Computed values

La3 Pd2 Si4 Zn2 (Immm, #71) | r²SCAN | Zn 3d PDOS per atom integrated over occupied states: 9.9 | centroid of the occupied Zn 3d PDOS (EF = 0): -7.74 eV | Si 3p PDOS per atom integrated over occupied states: 3.2 | centroid of the occupied Si 3p PDOS (EF = 0): -2.71 eV
C10H12CdN10O12 (P-1, #2) | r2SCAN+rVV10 | theoretical bandgap: 3.68 eV
Dy1 S4 Sc1 Tl2 (P2/m, #10) | r²SCAN | atomic volume: 24.7 A^3/atom
C26H18Cl2N2Pd (P-1, #2) | r2SCAN+rVV10 | energy offset between the first and second valence bands: 0.10 eV
hexagonal Cs2NaGaF6 | r2SCAN + spin-orbit coupling | spin splitting ΔEVB: 0.00 meV | α (VB spin splitting): 0.00 eV Å | spin splitting of the conduction band: 0.00 meV | coefficient α of the linear-in-k spin splitting in the conduction band: 0.00 eV Å
Al2 Au1 Hf2 (C2/m, #12) | r²SCAN | heat of formation: -0.51 eV per atom
KLiHgSe2 (C2/m) | r2SCAN+rVV10 | theoretical bandgap: 1.13 eV
Ag2 Au1 Ca1 (P2_1/c, #14) | r²SCAN | zz component of the Ca electric-field-gradient tensor in its principal axis system: 1.31 ×10²¹ V/m² | Ca-site field-gradient asymmetry parameter: 0.90 | magnitude of the Ca quadrupole coupling constant: 1.29 MHz | highest NQR transition frequency for Ca: 0.253 MHz
Ba3Au8Zn3 (C2/m) | r²SCAN | Ba 5d partial density of states at the Fermi level per eV per Ba atom: 0.47 | Au 5d partial density of states at the Fermi level per eV per Au atom: 0.053 | Zn 3d partial density of states at the Fermi level per eV per Zn atom: 0.004
Ag1 Br4 Li1 Mg1 (Imma, #74) | r2SCAN+rVV10 | mean Bader effective charge QB of Li: 0.91 e | mean Bader effective charge QB of Ag: 0.50 e | mean Bader effective charge QB of Mg: 1.71 e | mean Bader effective charge QB of Br: -0.78 e
Ca1 O6 W2 (C2/m, #12) | r2SCAN+U | zz component of the Ca electric-field-gradient tensor in its principal axis system: -1.38 ×10²¹ V/m² | Ca-site field-gradient asymmetry parameter: 0.53 | magnitude of the Ca quadrupole coupling constant: 1.36 MHz | highest NQR transition frequency for Ca: 0.283 MHz | zz component of the W electric-field-gradient tensor in its principal axis system: 14.8 ×10²¹ V/m² | W-site field-gradient asymmetry parameter: 0.83
Ba3Sr3Sb4As2 (P-62m) | r2SCAN+rVV10 | atomic volume: 37.8 A^3/atom
Mn1 N4 Sr1 Ta2 (Cmcm, #63) | r²SCAN | Mn 3d PDOS per atom integrated over occupied states: 5.5 | centroid of the occupied Mn 3d PDOS (EF = 0): -3.26 eV | Ta 5d PDOS per atom integrated over occupied states: 3.1 | centroid of the occupied Ta 5d PDOS (EF = 0): -4.64 eV | N 2p PDOS per atom integrated over occupied states: 4.3 | centroid of the occupied N 2p PDOS (EF = 0): -5.27 eV
La4IrPt3 (Pmm2) | r²SCAN | elastic tensor component C44: 37.0 GPa | elastic tensor component C55: 16.1 GPa | elastic tensor component C66: 29.4 GPa
CaZn2Ga3 (P6/mmm) | r²SCAN | resistivity × MFP, worst axis: 10.4 ×10⁻¹⁶ Ω m²
Al1 Cr1 Ga1 (P4_2/mmc, #131) | r²SCAN | ε′(633 nm): 20 | imaginary part of the dielectric constant at a wavelength of 633 nm: 13
Mn4CoAuN2 (P-6m2) | r²SCAN | dNN(Mn–N): 2.02 Å | dNN(Mn–Co): 2.56 Å | dNN(Mn–Au): 2.81 Å
Ba2PdAuP2 (P-6m2) | r2SCAN+rVV10 | density of states at the Fermi level with spin-orbit coupling: 0.20 per eV per atom
Co1 Hf2 Zr1 (Cmcm, #63) | r²SCAN | magnitude of the Zr quadrupole coupling constant: 18.6 MHz | highest NQR transition frequency for Zr: 5.57 MHz | zz component of the Co electric-field-gradient tensor in its principal axis system: 8.07 ×10²¹ V/m² | Co-site field-gradient asymmetry parameter: 0.05 | magnitude of the Co quadrupole coupling constant: 82.0 MHz | highest NQR transition frequency for Co: 17.6 MHz
Ga3 Rh7 (C2/m, #12) | r²SCAN | unscreened Drude plasma energy: 3.52 eV | lowest bare plasma energy over all polarisations: 2.41 eV | lowest volume plasmon energy Ep: 18.72 eV | negative of the ratio of the real to the imaginary part of the permittivity at 633 nm: 0.24 | opaque-surface solar absorptance α_sol: 33 % | T_vis of a 10 nm film: 15 %
Al4 Ca2 Cu1 Ir1 (Amm2, #38) | r²SCAN | rigidity modulus: 46.1 GPa | Young's modulus: 111 GPa | Poisson's ratio (μ): 0.21 | calculated density: 4.72 g/cm3 | incompressibility K: 59.7 GPa | elastic anisotropy index Aᵁ: 0.64
HfNb2Ga (Cmcm) | r²SCAN | nearest-neighbour spacing d(Nb–Nb): 2.74 Å | dNN(Nb–Ga): 2.77 Å | dNN(Hf–Ga): 2.80 Å
Eu1 K1 Na1 O5 Ta1 (P4/nmm, #129) | HSE | theoretical bandgap: 3.52 eV
C2H8Br3CdN (P2_1/c, #14) | r2SCAN+rVV10 shifted to the HSE06 gap | RI (589 nm, ⊥ bc plane): 1.80 | refractive index n along [010] at λ = 589 nm: 1.82 | RI at 589 nm (along c): 1.84
alpha-CrF4 (P4_2/mnm, #136) | r2SCAN+U+rVV10 | Pugh ratio (K/G): 1.32 | speed of longitudinal sound waves: 4.47 km/s | transverse sound velocity: 2.74 km/s | average speed of sound: 3.03 km/s | θ_Debye: 395 K | κL,min: 1.1 W/(m K)
Cl2 Ge1 I2 Rb2 (I4/mmm, #139) | r2SCAN + spin-orbit coupling | band gap Eg including spin-orbit coupling (r2SCAN): 1.59 eV
Bi1 Hg2 Na3 O6 (C2/m, #12) | r²SCAN | theoretical bandgap: 0.54 eV
Br5 I3 Pb4 (P3m1, #156) | r2SCAN+rVV10 | energy offset between the first and second valence bands: 0.06 eV
B2 C1 Pd2 Y1 (I4/mmm, #139) | r²SCAN (remark: metallic, and in good metals electrons carry most of the heat) | κe at 300 K (Wiedemann–Franz, PBEsol): 14 W/(m K) | Pugh ratio (K/G): 2.80 | speed of longitudinal sound waves: 6.08 km/s | transverse sound velocity: 2.99 km/s | average speed of sound: 3.36 km/s | θ_Debye: 429 K | κL,min: 1.2 W/(m K)
Na4 Pa1 Sc3 Te8 (R-3m, #166) | r2SCAN+rVV10 | dNN(Sc–Te): 2.96 Å | dNN(Pa–Te): 3.08 Å | dNN(Na–Te): 3.10 Å
Br6 K1 Pu1 Sr1 (P-31c, #163) | HSE | theoretical bandgap: 3.53 eV
Sr2IrSi (R3m) | r2SCAN+rVV10 | unscreened Drude plasma energy: 4.23 eV | lowest bare plasma energy over all polarisations: 2.10 eV | lowest volume plasmon energy Ep: 11.54 eV | negative of the ratio of the real to the imaginary part of the permittivity at 633 nm: 0.03 | opaque-surface solar absorptance α_sol: 46 % | T_vis of a 10 nm film: 41 %